When an O atom (bonded to 4 Zn at 1.93 to 1.99 Å) in amorphous In-Zn oxide (In:Zn = 1:5) (defect-free, quenched sample 6) is calculated with r2SCAN with semicore states (remark: such values missed their lab check; a learned potential made the glass), the ¹⁷O quadrupolar coupling constant C_Q is 3.53 MHz. When O_N point defect near the interface of a coherent Al₀.₂₅Ga₀.₇₅N epilayer on GaN(0001) (interface 1 (Al₀.₂₅Ga₀.₇₅N on Ga-polar GaN(0001)), 4.2 Å into the GaN) is calculated with TASK (remark: one site in one model; shallow levels aren't counted), the lowest-energy charge state over the entire GaN bandgap is 1 e. We ran rev-vdW-DF2 on N-terminated ε-TaN(101̄1) with subsurface interstitial C (1.2 C nm⁻², minimum-energy site for 2.15 Å ≤ depth ≤ 4.3 Å) (remark: metastable, as a structure with a displaced host atom lies lower) and found that its ν_min(C) (lowest of 3 modes, fixed host) is 731 cm⁻¹, its ν_mid(C) (middle of 3 modes, fixed host) is 742 cm⁻¹ and its ν_max(C) (highest of 3 modes, fixed host) is 779 cm⁻¹. When O on N's site next to interstitial H in wurtzite GaN [P63mc] (net spin 0 μB at charge +2 and 1 μB at charge +1, in a metastable form at charge +2) is calculated with HISS + one-dimensional multiphonon theory with HSE06 coupling (remark: one charge is never the lowest (negative U); the pair isn't bound at some charges; from an extrapolated curve; near or past the s-wave limit, so it only shows fast capture; such values missed their lab check badly, and real capture can be far faster), the direct MPE electron capture cross section at 300 K (initial charge +2) is 6.4e-13 cm².